monoclinic Zr6AlGa2C3 (C2/m)
functional: DFT (PBEsol)
bulk modulus B: 131 GPa

trigonal W2TiMoSe8 (P3m1)
functional: rVV10
bulk modulus B: 48 GPa